Calculated properties

Crystal & Space group & Case & Method & Remark & Result \\
\hline
surface reaction Mo(NH2)Cl5(ads) → MoCl5(ads) + NH2(ads) on Mo/N-terminated β-Mo2N(001) & - & - & harmonic transition-state theory on r2SCAN+rVV10//rev-vdW-DF2 & the same calculation in rev-vdW-DF2 missed its lab check on barriers; may include the slab's own magnetism; the path may rise further; only an estimate, as no saddle converged; further bonds break past the saddle & log10(k_1/s⁻¹), forward step, T = 200 °C 8.0; log10(k_1/s⁻¹), forward step, T = 300 °C 8.8; log10(k_1/s⁻¹), forward step, T = 400 °C 9.4; log10 of the reverse reaction rate per site in s⁻¹ at unit coverages and 300 °C -10.9 \\
ruthenium & P63/mmc, no. 194 & interstitial H paired with Cl sitting off-centre in the Ru vacancy, 96-site supercell & PBEsol on rescaled r2SCAN geometries & not checked against measurements; may include binding to the vacancy beside Cl & binding energy (most stable structure identified, positive for attraction and negative for repulsion) 0.303 eV \\